Task: estimate the rSCAN result for cubic ordered CdTe₀.₇₅Se₀.₂₅ (P4̄3m, no. 215).
Answer: theoretical largest E_g near the Fermi energy 0.968 eV and theoretical highest occupied to lowest unoccupied eigenvalue gap 0.968 eV

Q: What does DFT-PBE give for rhombohedral La₂PbSnO₆ (R3̄, no. 148)?
A: The theoretical largest E_g near the Fermi energy is 2.600 eV and the theoretical highest occupied to lowest unoccupied eigenvalue gap is 2.600 eV.

Q: What does DFT-PBEsol give for orthorhombic SnGe₂SiO₈ (Imm2, no. 44)?
A: The theoretical largest E_g near the Fermi energy is 1.749 eV and the theoretical highest occupied to lowest unoccupied eigenvalue gap is 1.749 eV.

Task: estimate the HSE06@PBE result for hexagonal ordered Mo₀.₅W₀.₅Te₂ (P6̄m2, no. 187) (remark: doubtful: the step to a band edge, which was taken from another method's bands, may not hold here).
Answer: theoretical largest E_g near the Fermi energy 1.149 eV and theoretical highest occupied to lowest unoccupied eigenvalue gap 1.149 eV